Computed values

When the gas-phase reaction AlCl2(OAc) → AlCl2 + OAc is calculated with PBE0-D3(BJ) (remark: not checked against measurements), the bond dissociation enthalpy, ΔH_298 is 546.6 kJ mol⁻¹ and the ΔS of reaction at T = 298 K and p = 1 bar is 192 J/(mol K).
We ran transition-state theory on PBE0-D3(BJ) on the gas-phase reaction ZnCl(OtBu) → ZnCl(OH) + Me2C=CH2 (remark: not checked against measurements) and found that its log10(k∞/s⁻¹) at 200 °C is -12.5, its log10(k∞/s⁻¹) at 300 °C is -7.8 and its log10(k∞/s⁻¹) at 400 °C is -4.6.
We ran HSE06 (partly with r2SCAN force constants) + T-matrix and Boltzmann transport on interstitial As ($\mathrm{As_{i}}$) in diamond-cubic Ge [Fd$\bar{3}$m, No. 227] (charge -1, defect conc. 1E20 cm-3, w/o free-carrier scattering) (remark: the same calculation in r2SCAN missed its lab check on dopants that give free carriers; from a small supercell, whose images affect the defect strongly) and found that its 300 K lattice thermal conductivity with phonon MFPs boundary-limited to 20 nm is 6.05 W/(m K), its 300 K lattice thermal conductivity with phonon MFPs boundary-limited to 100 nm is 10.5 W/(m K) and its 300 K lattice thermal conductivity with phonon MFPs boundary-limited to 1000 nm is 16.3 W/(m K).
We ran ωB97M-V//ωB97X-D3(BJ) on the gas-phase dissociative ionization e⁻ + ZnMe(SMe) → Zn(SMe)⁺ + CH3 + 2 e⁻ (remark: not checked against measurements) and found that its thermochemical reaction threshold ΔE(0 K) is 10.89 eV.